Simulation summary

Formula; Symmetry; Theory; Result
monoclinic AgAmBr6; C2/m, No. 12; r²SCAN+rVV10; "electron mass within layers 6.6 m_e; electron density of states mass 8.9 m_e; effective density of conduction states at 300 K 6.6e+20 per cm³; distance to the next conduction band of its spin 0.00 eV; hole mass 2.7 m_e; hole mass within layers 1.9 m_e"
monoclinic Nb2Te6I; P2_1/c, No. 14; r²SCAN+rVV10; "electron mass within layers 1.2 m_e; electron density of states mass 0.97 m_e; effective density of conduction states at 300 K 2.4e+19 per cm³; distance to the next conduction band 0.00 eV; hole mass 1.6 m_e; hole mass within layers 1.2 m_e"
monoclinic PdS2; P2_1/c, No. 14; r²SCAN+rVV10; "electron mass within layers 0.46 m_e; electron density of states mass 2.0 m_e; effective density of conduction states at 300 K 7e+19 per cm³; distance to the next conduction band 0.00 eV; hole mass 1.2 m_e; hole mass within layers 2.2 m_e"
monoclinic GaHPo; Cm, No. 8; r²SCAN+rVV10; "electron mass within layers 0.19 m_e; electron density of states mass 0.62 m_e; effective density of conduction states at 300 K 1.2e+19 per cm³; distance to the next conduction band 0.59 eV; hole mass 1.8 m_e; hole mass within layers 1.6 m_e"
monoclinic C10H10Cd2N4O10; P2_1/c, No. 14; r²SCAN+rVV10; "electron mass within layers 18 m_e; electron density of states mass 18 m_e; effective density of conduction states at 300 K 1.9e+21 per cm³; distance to the next conduction band 0.00 eV; hole mass 41 m_e; hole mass within layers 36 m_e"
monoclinic ZrSe2I2; C2/m, No. 12; r²SCAN+rVV10; "electron mass within layers 1.5 m_e; electron density of states mass 2.4 m_e; effective density of conduction states at 300 K 9.1e+19 per cm³; distance to the next conduction band 0.51 eV; hole mass 2.2 m_e; hole mass within layers 2.2 m_e"
orthorhombic Y(NH3)(BH4)3; Cmc2_1, No. 36; r²SCAN+rVV10; "electron mass within layers 0.65 m_e; electron density of states mass 1.6 m_e; effective density of conduction states at 300 K 5.3e+19 per cm³; distance to the next conduction band 0.00 eV; hole mass 2.2 m_e; hole mass within layers 1.6 m_e"
C17H11CoN3O4; Pc; r²SCAN+rVV10; "electron mass within layers 20 m_e; electron density of states mass 8.7 m_e; effective density of conduction states at 300 K 6.4e+20 per cm³; distance to the next conduction band of its spin 0.00 eV; distance to the conduction bottom of the other spin 0.06 eV; hole density of states mass 13 m_e"